[r2SCAN molecular dynamics] reconstructed amorphous SiO2 with OH, plus 4.1 HCl per nm², recoil ejection of SiCl2 from the surface, 1.45 nm² cell, 0 K, initial velocity along the outward normal given to the whole SiCl2 unit, which is anchored by 2 Si-O bonds and whose Si sits 2.29 Å below the top atom (remark: not checked against measurements; a learned potential made the glass): estimated residual outward kinetic energy of SiO after escape, for a recoil energy of 24.4 eV = 0.26 eV, estimated residual outward kinetic energy of SiCl2O after escape, for a recoil energy of 26.05 eV = 7.48 eV, estimated residual outward kinetic energy of SiOCl2 after escape, for a recoil energy of 35.43 eV = 16.38 eV